Cu2InVS4 (space group P2); DFT-r2SCAN; density: 3.55 g/cm³; energy above competing phases: 110 meV/atom; cohesive energy: 4.01 eV/atom
Ca7As3 (space group P6_3mc); DFT-r2SCAN; largest atomic moment: 0.12 μB